Simulation summary

ωB97X-D3(BJ) predicts that the gas-phase insertion MoCl4 + SiF2 → Mo(SiClF2)Cl3 has a first reactant's reacting Mo–Cl bond length of 2.22 Å, a MBO(Mo–Cl) for the reacting bond in the first reactant of 1.12 and a Hirshfeld charge of Mo in the first reactant of 0.61 e.